Calculated properties

Formula  Case  Functional  Remark  Apparent activation barrier, referenced to the gas-phase reactant [eV]
MoCl5* → MoCl4* + Cl* on Mo(321) precovered with 10.8 H/nm²  A = 1.11 nm²  rev-vdW-DF2  this method missed its lab check on clean surfaces' barriers; the saddle has no imaginary mode on a rigid slab; the layer rearranges into a higher form than its reference, and a lower one may exist; any barrier to entering the layer is left out; further bonds break past the saddle  -5.18